With TM, we obtain for CaO2 [Pa-3] an enthalpy of formation of -2.03 eV per atom. In the lab, CaO2 (tetragonal, I4/mmm) shows a formation enthalpy of -659 kJ/mol.
With DFT-PBEsol, we obtain for Al4N2AsSb [Pmm2] (-2% biaxial strain in the (100) plane) (remark: doubtful: the k-mesh, or the interpolation on it, may be too coarse) an average volume per atom of 16.1 Å³/atom.
Calculations on K2Sn2O5 [C2/m] with DFT-PBEsol yield an average volume per atom of 17.9 Å³/atom.
With PBEsol+SOC, we obtain for Ca2PdAu3In2 [P3m1] (at 2 GPa) an average volume per atom of 20.6 Å³/atom.
With revTPSS, we obtain for BaP3 [P2_1/c] (remark: doubtful) a directional harmonic mean hole mass ⟨1/m_h*⟩⁻¹ of 0.756 m_0.
Calculations on TiCu2Ga5 [I4/mmm] ((001)-plane biaxial strain: +0.5%) with DFT (r2SCAN) yield an a of 3.853 angstrom, a c of 15.53 angstrom, a mass density of 7.543 g/cm^3, an average nearest-neighbor distance ⟨d_NN⟩ of 2.624 angstrom, a distance from copper to the closest atom in its first coordination shell of 2.591 angstrom and a distance from Cu to its farthest first-shell neighbor of 2.726 angstrom.
Calculations on Nb4CrCuB4 [P4/m] with hybrid DFT (HSE06) yield an average DOS within approximately ±0.2 eV of the Fermi level of 0.173 states/eV per atom, an arithmetic mean of the Voigt and Reuss shear moduli of 190.1 GPa, a Young's modulus (Voigt–Reuss–Hill average) of 460.8 GPa, an elastic constant C11 of 468.4 GPa, an elastic constant C12 of 148.8 GPa and an elastic constant C13 of 170.8 GPa.
With GLLB-SC, we obtain for Zn3SSeTe [Imm2] (-3% uniaxial strain along [010]) a calculated band-gap energy of 1.71 eV.
Calculations on Cu4Cd3GeBi4 [P-43m] with hybrid DFT (HSE06) (remark: doubtful: it includes the strain energy of another functional's geometry) yield an enthalpy of formation of 0.06 eV per atom.
With PET-OMat-S (machine-learned potential), we obtain for Sr3Mg2Ag2Bi4 [P-3m1] (+2.4% biaxial strain in the (0001) plane, other dimensions held) an elastic strain energy of 10.83 meV atom⁻¹ and a ⟨σ_∥⟩ (tension positive) of 2.101 GPa.
With MACE-MPA-0 (machine-learned potential), we obtain for Y4AlSb5 [I4/m] (remark: without LO-TO splitting) a highest Γ-point phonon frequency of 149 cm^-1.
With CHGNet 0.3.0 (machine-learned potential), we obtain for Ba2YFe3O8 [P4/mmm] ((100)-plane biaxial strain: -2.25%) an average volume per atom of 13.3 Å³/atom.
With hybrid DFT (HSE06), we obtain for Co2AlSi [Fm-3m] (treated as non-magnetic) an average volume per atom of 10.5 Å³/atom.
Calculations on Hf3Ta2SbN6 [P3m1] with DFT (r2SCAN) yield an average volume per atom of 12.1 Å³/atom.
Calculations on PN2Cl5 [P1] with r²SCAN+D3(BJ) yield an average volume per atom of 26.0 Å³/atom.
Calculations on Zr3Ir2Cu [Cmmm] (uniaxially strained by -1.5% along [001]) with PET-OMAD-S (machine-learned potential) yield an average volume per atom of 17.2 Å³/atom.